r²SCAN+rVV10 with HSE06 band edges run on P4/mbm Nb3Si2(100) on Fm-3m CaO(100) (remark: this method failed a lab check: a barrier's change between two metals on one substrate) finished: Schottky barrier to the conduction band = 1.47 eV, Schottky barrier to the valence band = 3.84 eV
r²SCAN+rVV10 with HSE06 band edges run on P6/mmm BaAg5(10-10) on Fm-3m MgO(100) (remark: this method failed a lab check: a barrier's change between two metals on one substrate) finished: Schottky barrier to the conduction band = 3.68 eV, Schottky barrier to the valence band = 3.01 eV
r²SCAN+rVV10 run on WB2(0001) (P63/mmc) covered by TaB2(10-11) (P6/mmm) finished: ideal work of separation (W_sep) = 4.62 J/m^2, closest atomic contact across the interface = 2.19 Å, V_CPD = -0.406 eV
r²SCAN+rVV10 with HSE06 band edges run on Cr(110) on HfO2(100) (polar orthorhombic hafnia type) finished: Schottky barrier to the conduction band = 1.84 eV
r²SCAN+rVV10 with HSE06 band edges run on SrHfO3(001) (Pnma)/Ba3Nb2O8(01-12) (R-3m) interface finished: valence-band offset (SrHfO3 minus Ba3Nb2O8) = 0.493 eV, conduction-band offset (SrHfO3 minus Ba3Nb2O8) = 0.0455 eV
r²SCAN+rVV10 run on FeSi(100) (P213) covered by BaS(100) (Fm-3m), coincidence cell 3 finished: ideal work of separation (W_sep) = 0.907 J/m^2, closest atomic contact across the interface = 2.41 Å, interface dipole = -2.06 eV
r²SCAN+rVV10 run on CaS(100) (Fm-3m) covered by ErAs(100) (Fm-3m) (remark: this method failed a lab check: work of separation) finished: ideal work of separation (W_sep) = 1.47 J/m^2
r²SCAN+rVV10 run on AgAlTe2(110) (I-42d) covered by KCl(100) (Fm-3m) finished: ideal work of separation (W_sep) = 0.221 J/m^2, closest atomic contact across the interface = 2.23 Å, interface dipole = -1.05 eV
r²SCAN+rVV10 run on Ta4CN (C2/m, No. 12) finished: net magnetic moment μ = 0.00 μB/atom
r²SCAN+rVV10 run on CaTiO3(001) (Pnma) covered by Cu2GeSe3(010) (Cc) finished: ideal work of separation (W_sep) = 0.902 J/m^2, closest atomic contact across the interface = 1.84 Å, interface dipole = 1.21 eV
r²SCAN run on SrLa5Ga5SiO18 (P3, No. 143) finished: bulk modulus B = 190 GPa
r²SCAN+rVV10 with HSE06 band edges run on MgB2(10-10) (P6/mmm)/CuInSe2(101) (I-42d) (remark: this method failed a lab check: a barrier's change between two metals on one substrate) finished: Schottky barrier to the conduction band = 0.0319 eV, Schottky barrier to the valence band = 0.710 eV
r²SCAN+rVV10 with HSE06 band edges run on MgO(100) (Fm-3m)/BaO(100) (Fm-3m) interface finished: valence-band offset (MgO minus BaO) = -1.10 eV, conduction-band offset (MgO minus BaO) = 2.37 eV
r²SCAN run on NiGe on BeTe(001) finished: areal energy density of the interface = 1.20 J/m^2
r²SCAN+rVV10 run on W(110) on HfO2(110) (polar orthorhombic hafnia type) finished: interfacial distance = 2.05 Å
r²SCAN+rVV10 run on Al2O3(100) (C2/m) covered by TiO2(100) (P42/mnm) finished: ideal work of separation (W_sep) = 0.695 J/m^2, closest atomic contact across the interface = 1.88 Å, interface dipole = 0.478 eV